Simulation summary

[scalar-relativistic r²SCAN] an isolated pair of neutral Ca and In atoms, lowest electronic state found, spin-unrestricted: spin-squared expectation value ⟨S²⟩ at 0.6 Å = 3.76, spin-squared expectation value ⟨S²⟩ at 0.7 Å = 3.76, spin-squared expectation value ⟨S²⟩ at 0.8 Å = 3.77, spin-squared expectation value ⟨S²⟩ at 0.9 Å = 3.77, spin-squared expectation value ⟨S²⟩ at 1 Å = 3.77, spin-squared expectation value ⟨S²⟩ at 1.1 Å = 3.77
[scalar-relativistic r²SCAN] isolated system of one neutral oxygen atom and one neutral copper atom, for the lowest-energy unrestricted determinant found: spin-squared expectation value ⟨S²⟩ at 0.4 Å = 0.76, spin-squared expectation value ⟨S²⟩ at 0.45 Å = 0.76, spin-squared expectation value ⟨S²⟩ at 0.5 Å = 0.76, spin-squared expectation value ⟨S²⟩ at 0.6 Å = 0.76, spin-squared expectation value ⟨S²⟩ at 0.7 Å = 0.77, spin-squared expectation value ⟨S²⟩ at 0.8 Å = 0.77
[scalar-relativistic r²SCAN] isolated system of one neutral potassium atom and one neutral iridium atom, for the lowest-energy unrestricted determinant found: spin-squared expectation value ⟨S²⟩ at 0.3 Å = 0.00, spin-squared expectation value ⟨S²⟩ at 0.35 Å = 0.00, spin-squared expectation value ⟨S²⟩ at 0.4 Å = 0.00, spin-squared expectation value ⟨S²⟩ at 0.45 Å = 0.00, spin-squared expectation value ⟨S²⟩ at 0.5 Å = 0.00, spin-squared expectation value ⟨S²⟩ at 0.6 Å = 0.00
[scalar-relativistic r²SCAN] isolated system of one neutral zinc atom and one neutral cesium atom, for the lowest-energy unrestricted determinant found: spin-squared expectation value ⟨S²⟩ at 3.5 Å = 0.75, spin-squared expectation value ⟨S²⟩ at 3.75 Å = 0.75